First-principles data

[PET-OMat-S (machine-learned potential)] Ti4CoSe8 (C2/m): lowest q = 0 optical phonon frequency ν_opt (minus sign if imaginary) = 104.6 cm-1
[MACE-MPA-0 (machine-learned potential)] AuPdNiGa (Pmmm): lowest q = 0 optical phonon frequency ν_opt (minus sign if imaginary) = 69.02 cm-1
[r²SCAN] CaLaMn4Ge4 (P4/mmm) (remark: doubtful): lowest q = 0 optical phonon frequency ν_opt (minus sign if imaginary) = 76.01 cm-1
[MACE-MPA-0 (machine-learned potential)] Sn3As2Se3Te3 (C2/m): lowest q = 0 optical phonon frequency ν_opt (minus sign if imaginary) = -110.7 cm-1
[rVV10] TiMnFePt (F-43m): lowest q = 0 optical phonon frequency ν_opt (minus sign if imaginary) = 172.6 cm-1
[PET-OMat-S (machine-learned potential)] Ti3Co2Ga3 (P-62m): lowest q = 0 optical phonon frequency ν_opt (minus sign if imaginary) = 128.0 cm-1
[PET-OMat-S (machine-learned potential)] HgCdSTe (R3m), +2% biaxial strain in the (0001) plane, other dimensions held: lowest q = 0 optical phonon frequency ν_opt (minus sign if imaginary) = 19.92 cm-1
[MACE-MPA-0 (machine-learned potential)] MgPb3Se2Te2 (Cmmm): lowest q = 0 optical phonon frequency ν_opt (minus sign if imaginary) = -114.2 cm-1
[GGA-PBEsol] Sc5SeS4 (Immm): lowest q = 0 optical phonon frequency ν_opt (minus sign if imaginary) = 82.43 cm-1
[GGA-PBEsol] Sc3CuPd (P2/m): lowest q = 0 optical phonon frequency ν_opt (minus sign if imaginary) = 37.42 cm-1
[GGA-PBEsol] LuCu6O8 (Fm-3m): lowest q = 0 optical phonon frequency ν_opt (minus sign if imaginary) = 102.1 cm-1
[MACE-MPA-0 (machine-learned potential)] Ca3Al3Sn2TaO14 (P321): lowest q = 0 optical phonon frequency ν_opt (minus sign if imaginary) = -56.11 cm-1
[PET-OMat-S (machine-learned potential)] Nb2Mn3Al (P4/mmm): lowest q = 0 optical phonon frequency ν_opt (minus sign if imaginary) = 102.5 cm-1
[r2SCAN+D3(BJ)] ScAsO3 (R3m): lowest q = 0 optical phonon frequency ν_opt (minus sign if imaginary) = 179.8 cm-1, one-third of the trace of the high-frequency dielectric tensor = 3.769, direction-averaged n(0) = 1.942, Δn (ne − no) = -0.127
[GGA-PBEsol] Zr4Ti2MoBi (Amm2): lowest q = 0 optical phonon frequency ν_opt (minus sign if imaginary) = 60.26 cm-1
[HSE] EuPt (P63/mmc): lowest q = 0 optical phonon frequency ν_opt (minus sign if imaginary) = 71.59 cm-1
[PET-OMat-S (machine-learned potential)] Ga2AlN2P (P3m1): lowest q = 0 optical phonon frequency ν_opt (minus sign if imaginary) = 95.67 cm-1
[PET-OMat-S (machine-learned potential)] SrMg2Hg2 (I4/mmm): lowest q = 0 optical phonon frequency ν_opt (minus sign if imaginary) = 47.90 cm-1
[MACE-MPA-0 (machine-learned potential)] Pd8Al (I4/mmm): lowest q = 0 optical phonon frequency ν_opt (minus sign if imaginary) = 91.86 cm-1
[PET-OMat-S (machine-learned potential)] CaAl2Se2S2 (P-4): lowest q = 0 optical phonon frequency ν_opt (minus sign if imaginary) = -31.38 cm-1
[SevenNet-l3i5+D3(BJ) (machine-learned potential)] LiO2F (P42/ncm): lowest q = 0 optical phonon frequency ν_opt (minus sign if imaginary) = -158.0 cm-1
[PET-OMat-S (machine-learned potential)] Ir2Rh4Al3Sn3 (Pmmm): lowest q = 0 optical phonon frequency ν_opt (minus sign if imaginary) = 57.84 cm-1
[MACE-MPA-0 (machine-learned potential)] LaCuGe (P-6m2), +0.75% (0001) biaxial strain: lowest q = 0 optical phonon frequency ν_opt (minus sign if imaginary) = 91.90 cm-1
[HSE] CsAuC2 (P42/mmc): lowest q = 0 optical phonon frequency ν_opt (minus sign if imaginary) = 18.84 cm-1
[rVV10] Sc2Te2ClBr (Cm): lowest q = 0 optical phonon frequency ν_opt (minus sign if imaginary) = 22.83 cm-1
[r²SCAN] cubic antiperovskite Ba3SnO, ε_[001] = -3%, uniaxial: lowest q = 0 optical phonon frequency ν_opt (minus sign if imaginary) = 37.84 cm-1
[PET-MAD-S 1.6 (machine-learned potential)] Cd2SnS2Te (I4/mmm): lowest q = 0 optical phonon frequency ν_opt (minus sign if imaginary) = -86.95 cm-1
[GGA-PBEsol] Cs3KAg2As2 (Pm): lowest q = 0 optical phonon frequency ν_opt (minus sign if imaginary) = 41.90 cm-1
[BEEF-vdW] CaZrN2 (R-3m): lowest q = 0 optical phonon frequency ν_opt (minus sign if imaginary) = 102.5 cm-1
[MACE-MPA-0 (machine-learned potential)] FeCu7 (Fm-3m): lowest q = 0 optical phonon frequency ν_opt (minus sign if imaginary) = 100.7 cm-1
[GGA-PBEsol] CaGe2Te3 (Immm): lowest q = 0 optical phonon frequency ν_opt (minus sign if imaginary) = -71.23 cm-1
[MACE-MPA-0 (machine-learned potential)] Sr3Mn2FeO9 (P3m1): lowest q = 0 optical phonon frequency ν_opt (minus sign if imaginary) = 29.08 cm-1